First-principles data

With DFT-r2SCAN, we obtain for BaNbSbO6 (Pc) an energy of formation of -2.55 eV per atom. With DFT-PBEsol, we obtain for Ac2MgTl (Fm-3m) a logarithmic mean energy of the phonons that couple of 6.0 meV, a London penetration depth without defects of 82 nm, a coherence length without defects of 710 nm and a product of λ and the phonons' mean square energy of 45 meV². Calculations on Sc2ON (R-3m, #166) with isotropic Eliashberg theory in PBEsol yield a superconducting temperature by isotropic Eliashberg theory of 0.2 K. Calculations on CsCaBr3 (cesium calcium tribromide) (P63/mmc, #194) with r2SCAN+rVV10 yield an energy of formation of -2.23 eV per atom.